{"compound": "hexagonal MgCN₂", "space_group": "P6₃/mmc, hexagonal", "system": "shear strain of +4.5% between the [1-100] and [0001] directions", "method": "r2SCAN meta-GGA", "mean distance to the closest neighbouring atom [angstrom]": 1.466, "shortest C–neighbor distance in the first coordination shell [angstrom]": 1.223, "maximum first-shell bond length around carbon [angstrom]": 1.223}
{"compound": "hexagonal MnGa₂Al₆", "space_group": "P-62m, hexagonal", "method": "r2SCAN meta-GGA", "remark": "without LO-TO splitting", "ω_max(Γ) [1/cm]": 334}